First-principles data

formula  space group  case  method  result
orthorhombic Sn₂GeSiO₈  Cmm2, orthorhombic  uniaxial strain ∥ [001]: -4.5%, transverse dimensions constant  PBEsol  strain energy 37.51 meV/atom; tension-positive uniaxial stress -26.63 GPa
Mn3Ni3SbP2  P-6  -1.2% biaxial strain in the (0001) plane  MACE-MPA-0 (machine-learned potential)  strain energy 2.119 meV/atom; direction-averaged in-plane stress σip (positive for tension) -2.291 GPa
orthorhombic MoPt₂Si₃  Pmc2₁, orthorhombic  uniaxial strain ε = +3% along [100]  PET-OMat-S (machine-learned potential)  strain energy 7.673 meV/atom; tension-positive uniaxial stress 5.622 GPa
orthorhombic HfWO₅  Pmn2₁, orthorhombic  uniaxial strain ε = -2.4% along [100]  PET-OMat-S (machine-learned potential)  strain energy 6.957 meV/atom; tension-positive uniaxial stress -6.416 GPa